With PBEsol at r2SCAN's lattice, we obtain for a carbon-for-phosphorus substitution neighboring a selenium-for-phosphorus substitution in indium phosphide (charge state 0, Cs symmetry) a mean C–In distance over 4 neighbors of the defect C atom in a 64-site cell with one k-point of 2.222 Å.